Calculated properties

Task: estimate the r²SCAN result for Al2Se3 (Cc).
Answer: density 3.81 g/cm³, energy above competing phases -44 meV/atom and cohesive energy 3.96 eV/atom
Experimentally, it has a density of 3.91 g/cm³ (monoclinic). Experimentally, Al2Se3 (phase not stated) has a cohesive energy of 3.93 eV per atom (heats of formation).